{"formula": "first transition state in the aqueous cleavage of the Ga-N bond of Ga(OH)2(H2O)-NHGa(OH)2(H2O) (a cluster model of GaN) by acetic acid", "case": "3 further explicit waters, etchant at 1 mol/L, a path on which the metal first binds the new group; at this point: Ga-O forms and H transfer", "xc": "B3LYP-D4/C-PCM", "Ga-N bond distance (bond to the leaving group) [Å]": 1.970, "absolute value of the imaginary frequency [1/cm]": 334, "length of the forming Ga–O bond [Å]": 2.343, "∠(forming bond, bond to LG) [deg]": 81}
{"formula": "TS2 of the aqueous Ga(OH)2(H2O)-NHGa(OH)2(H2O) + HF + H3O⁺ reaction (Ga–N cleavage, cluster model of GaN)", "case": "3 further explicit waters, etchant at 1 mol/L, its parts already together, a path on which the metal first binds the new group; at this point: Ga-N breaks", "xc": "B3LYP-D4/C-PCM", "Ga-N bond distance (bond to the leaving group) [Å]": 2.982, "absolute value of the imaginary frequency [1/cm]": 145}
{"formula": "TS1 for Ga–N cleavage by H2SO4 in the GaN cluster model Ga(OH)2(H2O)-NHGa(OH)2(H2O) in aqueous solution", "case": "3 further explicit waters, etchant at 1 mol/L, its parts already together, a path on which the metal first binds the new group; at this point: Ga-O forms and H transfer", "xc": "B3LYP-D4/C-PCM", "remark": "the vibrations don't confirm a saddle", "Ga-N bond distance (bond to the leaving group) [Å]": 1.963, "absolute value of the imaginary frequency [1/cm]": 22, "length of the forming Ga–O bond [Å]": 3.014, "∠(forming bond, bond to LG) [deg]": 68}
{"formula": "transition state in the aqueous cleavage of the Ga-N bond of Ga(OH)2(H2O)-NHGa(OH)2(H2O) (a cluster model of GaN) by OH⁻", "case": "3 further explicit waters, etchant at 1 mol/L, hydrolysis; at this point: Ga-N breaks", "xc": "B3LYP-D4/C-PCM", "Ga-N bond distance (bond to the leaving group) [Å]": 2.863, "absolute value of the imaginary frequency [1/cm]": 76}